Calculated properties

At the vdW-DF-cx level, Ir2CuZn5 (I4/mmm) (on the lattice of Ni2CuZn5) shows a density of states within about 0.2 eV of the Fermi level of 0.375 states/eV per atom. According to GGA-PBEsol, NbSi (Pnma) has an elastic Debye temperature of 523.1 K.